DFT results

DFT (r2SCAN) predicts that FeCo4Ni8 in C2/m has a mean atomic volume of 11 Å^3/atom.

r2SCAN+U predicts that Ba2Np2O7 in Imma has a mean atomic volume of 17 Å^3/atom.

DFT (r2SCAN) predicts that AgPdSe2 in R3m has a mean atomic volume of 20 Å^3/atom.

DFT (r2SCAN) gives Y3Mg3CuZn2 in P-62m a mean atomic volume of 22 Å^3/atom.

DFT (r2SCAN) predicts that TiRuPtAl in I-4m2 has a mean atomic volume of 14 Å^3/atom.

r2SCAN+rVV10 predicts that CeGdO2Br2 in P4mm has a mean atomic volume of 20 Å^3/atom.

DFT (r2SCAN) predicts that CuMnS4 in P21/c has a mean atomic volume of 17 Å^3/atom.

r2SCAN+rVV10 predicts that PdSiTe3 in C2/m has a mean atomic volume of 30 Å^3/atom.

DFT (r2SCAN) gives ScPd2Au in Pmmn a mean atomic volume of 16 Å^3/atom.

DFT (r2SCAN) gives MgCdO2 in R3m a mean atomic volume of 14 Å^3/atom.

DFT (r2SCAN) predicts that CaMgInGa in F-43m has a mean atomic volume of 23 Å^3/atom.

r2SCAN+rVV10 gives Na2CdGeS4 in I-4 a mean atomic volume of 24 Å^3/atom.